First-principles data

compound & space group & functional & result \\
\hline
BaSrOTe & P4/nmm & r2SCAN+rVV10 & V_zz(Te) 0.78 ×10²¹ V/m²; quadrupole asymmetry parameter for tellurium 0.00 \\
Ti4RuS8 & C2/m & r2SCAN & optical dielectric constant (real part, 633 nm) 7.3; imaginary part of the relative permittivity at 633 nm 8.7 \\
CaV2TeO8 & C2/m & r2SCAN & formation energy per atom -2.32 eV atom⁻¹ \\
L10 FeNi & - & r2SCAN & second-order elastic constant C11 346 GPa; second-order elastic constant C12 72.2 GPa; second-order elastic constant C13 157 GPa; second-order elastic constant C33 305 GPa; second-order elastic constant C44 119 GPa; second-order elastic constant C66 32.4 GPa \\
BaCrSe2F & P21/m & r2SCAN & abs(C_Q) for Cr 6.60 MHz; highest-frequency Cr NQR line 3.43 MHz; V_zz(F) 7.16 ×10²¹ V/m²; quadrupole asymmetry parameter for fluorine 0.22 \\
Zr3NiIr2Ga2Al & Amm2 & r2SCAN & Zr 4d partial density of states at the Fermi level per eV per Zr atom 0.48; Ni 3d partial density of states at the Fermi level per eV per Ni atom 0.29; Ir 5d partial density of states at the Fermi level per eV per Ir atom 0.40; Ga 4s partial density of states at the Fermi level per eV per Ga atom 0.020; Ga 4p partial density of states at the Fermi level per eV per Ga atom 0.29; Al 3p partial density of states at the Fermi level per eV per Al atom 0.28 \\
K2Pd(OH)6 & R-3 & r2SCAN & formation energy per atom -1.18 eV atom⁻¹ \\
KAg2F4 & C2/c & r2SCAN & hole eff. mass (21° from bc-plane normal) 21 m_e; effective hole mass parallel to b 22 m_e \\
Ti2MoNi & P4/mmm & r2SCAN & bare intraband plasma frequency ħω_p 4.61 eV; smallest principal Drude plasma energy ħω_p 4.02 eV; lowest plasmon energy ħω_pl 12.04 eV; total solar absorptance of an opaque surface 37 %; visible transmittance T_vis at a film thickness of 10 nm 15 %; width of the photon-energy range with hyperbolic dispersion 0.00 eV \\
IrTe2 & P-3m1 & r2SCAN+rVV10 & Im ε_inter at ħω = 3 eV 14; Im ε_inter at ħω = 5 eV 9.1 \\
SrMgGa2Al & I-4m2 & r2SCAN & Im ε_inter at ħω = 0.5 eV 12; Im ε_inter at ħω = 0.75 eV 18; Im ε_inter at ħω = 1 eV 19; Im ε_inter at ħω = 1.25 eV 23; Im ε_inter at ħω = 1.5 eV 24; Im ε_inter at ħω = 2 eV 26 \\
CsGaBr4 & Pnma & r2SCAN+rVV10 & crystal density 3.94 g/cm3 \\
Zr6RhTe2 & P-62m & r2SCAN & DOS at the Fermi level 0.60 per eV per atom \\
C6H10O & P212121 & r2SCAN+rVV10 & formation energy per atom -0.24 eV atom⁻¹ \\
Mg3PdGa3 & C2/m & r2SCAN & plasma frequency 4.96 eV; Fermi-surface rms average of v_F 8.28 ×10⁵ m/s; resistivity–mean free path product (ρλ) 18.2 ×10⁻¹⁶ Ω m²; ω_p,min 3.59 eV; ħω_p (max) 6.50 eV; figure of merit ρλ along the optimal transport axis 12.0 ×10⁻¹⁶ Ω m² \\
VB3 & C2/m & r2SCAN & DOS at the Fermi level 0.18 per eV per atom \\